Calculated properties

hexagonal cadmium aluminum hafnium oxide (CdAl2HfO6) in P-6m2, no. 187 was studied in DFT (r2SCAN), where its crystal density equals 5.955 g/cm³, its mean nearest-neighbor separation equals 1.988 Å, its unit-cell edge length a equals 3.351 Å, its c equals 12.64 Å and its mean bond length between the Al site and its 6 nearest neighbours equals 2.133 Å.
Within DFT (r2SCAN), monoclinic Co2Ti2SiGe in Pm, no. 6 (Pm ordering, 42% unlike pairs) is found to have a crystal density of 6.600 g/cm³, a mean nearest-neighbor separation of 2.397 Å, a unit-cell edge length a of 6.150 Å, a b of 3.733 Å, a c of 13.78 Å and an angle between the a and c axes of the conventional cell of 90.25 °.
NbSe2 in P42/mnm was studied in DFT (r2SCAN), where its crystal density equals 5.909 g/cm³, its mean nearest-neighbor separation equals 2.548 Å, its unit-cell edge length a equals 6.356 Å, its c equals 3.490 Å and its mean bond length between the Se site and its 3 nearest neighbours equals 2.578 Å. As measured, NbSe2 (2H, P63/mmc) has a density of 6.3 g/cm³.
orthorhombic indium copper manganese sulfide (In2CuMnS4) in Amm2, no. 38 was studied in DFT (PBEsol), where its crystal density equals 4.529 g/cm³ and its mean nearest-neighbor separation equals 2.365 Å.
Within DFT (PBEsol), tetragonal YMnRh2 intermetallic in P4/mmm, no. 123 is found to have a crystal density of 8.914 g/cm³, a mean nearest-neighbor separation of 2.768 Å, a unit-cell edge length a of 4.432 Å, a c of 3.316 Å and a mean bond length between the Y site and its 8 nearest neighbours of 2.768 Å.
rhombohedral hafnium zirconium vanadium telluride (HfZrVTe6) in R3, no. 146 was studied in rVV10, where its crystal density equals 6.733 g/cm³, its mean nearest-neighbor separation equals 2.832 Å, its unit-cell edge length a equals 6.797 Å, its c equals 20.09 Å and its mean bond length between the Te site and its 3 nearest neighbours equals 2.874 Å.
Within DFT (r2SCAN), V2FeC2 in Cmc21 is found to have a crystal density of 6.386 g/cm³, a mean nearest-neighbor separation of 1.991 Å, a unit-cell edge length a of 2.897 Å, a b of 9.113 Å, a c of 7.161 Å and a mean bond length between the Fe site and its 4 nearest neighbours of 2.042 Å.
tetragonal barium lanthanum niobium oxide (BaLa2Nb2O9) in I4/mmm, no. 139 was studied in r²SCAN+D3(BJ), where its crystal density equals 6.298 g/cm³, its mean nearest-neighbor separation equals 2.121 Å, its unit-cell edge length a equals 3.984 Å, its c equals 24.75 Å and its mean bond length between the La site and its 4 nearest neighbours equals 2.347 Å.
tetragonal cobalt nickel silicide (CoNi7Si2) in I4/mmm, no. 139 was studied in DFT (r2SCAN) (remark: not the ground state), where its crystal density equals 7.569 g/cm³, its mean nearest-neighbor separation equals 2.303 Å, its unit-cell edge length a equals 3.597 Å, its c equals 17.83 Å and its mean first-shell distance at the Ni site equals 2.439 Å.
Within DFT (r2SCAN), tetragonal tin antimonide (SnSb3) in I4/mmm, no. 139 is found to have a crystal density of 6.894 g/cm³, a mean nearest-neighbor separation of 3.062 Å, a unit-cell edge length a of 4.363 Å, a c of 12.25 Å and a minimum pair distance r_min around Sn sites of 3.062 Å.
CsBiCl6 in R-3m was studied in hybrid DFT (HSE06), where its crystal density equals 3.147 g/cm³, its mean nearest-neighbor separation equals 2.671 Å, its unit-cell edge length a equals 7.194 Å, its c equals 19.59 Å and its mean bond length between the Bi site and its 6 nearest neighbours equals 2.476 Å.
tetragonal Au4Ga intermetallic in I-42m, no. 121 was studied in DFT (r2SCAN), where its crystal density equals 15.07 g/cm³, its mean nearest-neighbor separation equals 2.577 Å, its unit-cell edge length a equals 5.859 Å and its mean bond length between the Ga site and its 8 nearest neighbours equals 2.582 Å.